DFT results

When an additional Ni atom in phosphosilicate glass (PSG) containing one P atom for every eight Si atoms (charge +1, mean over cells' lowest sites) is calculated with r2SCAN meta-GGA (remark: the glass is a bond-switching model), the Bader charge on the Ni atom is 0.78 e and the net spin moment is 1 μ_B.
We ran r2SCAN meta-GGA on Ni in an interstitial position in NbSi2 in P6222, hexagonal and found that its Bader charge on Ni is -2.09 e, its magnetic moment on the Ni atom is 0 μ_B, its V_rel is 15.4 Å^3, its closest Ni-Si contact is 2.08 angstrom and its closest Ni-Nb contact is 2.67 angstrom.